Simulation summary

## LuScNi2Ga4 in Amm2
PBEsol results
formation energy: -0.7 eV/atom

## V$_2$Nb$_3$N$_5$ in No. 8
MACE-MPA-0 (machine-learned potential) results
formation energy: -0.9 eV/atom

## Ta2S, sheet
PBEsol results
remark: doubtful: it includes the strain energy of another functional's geometry
formation energy: -0.6 eV/atom

## Al$_2$GaInS$_6$ in No. 146
PBEsol results
formation energy: -0.8 eV/atom

## Hf3S2SeTe3 in P31m, sheet, 1 layer
r2SCAN+D3(BJ) results
formation energy: -1.3 eV/atom

## Hg$_2$Cd$_3$ZnS$_6$ in No. 1
vdW-DF3-opt1 results
remark: doubtful: it includes the strain energy of another functional's geometry
formation energy: -0.6 eV/atom

## NbTa$_2$HfC$_4$ in No. 160
LDA results
remark: doubtful: it includes the strain energy of another functional's geometry
formation energy: -0.8 eV/atom

## Y$_2$BaS$_3$ in No. 164
PBEsol results
formation energy: -2.1 eV/atom

## CrOCl in Pmmn, sheet, 1 layer
r2SCAN+rVV10 results
formation energy: -2.0 eV/atom

## Co$_3$Fe$_6$Y$_2$Lu in No. 166
PBEsol results
formation energy: -0.1 eV/atom

## AlCu$_2$LaMg in No. 119
r2SCAN results
formation energy: -0.2 eV/atom

## ordered Hf$_{0.5}$Zr$_{0.375}$Ti$_{0.125}$ in No. 31
SevenNet-l3i5 (machine-learned potential) results
formation energy: 0.0 eV/atom

## CoTi$_6$S$_2$ in No. 189
MACE-MPA-0 (machine-learned potential) results
formation energy: -0.8 eV/atom

## FeCoPBr in Pmm2, sheet, 1 layer
PET-OMat-S (machine-learned potential) results
remark: doubtful: it includes the strain energy of another functional's geometry
formation energy: -0.1 eV/atom

## CuVTa in No. 65
PBEsol results
formation energy: 0.1 eV/atom

## Zr$_3$HfLi$_2$N$_6$ in No. 8
RPA@r2SCAN results
formation energy: -1.6 eV/atom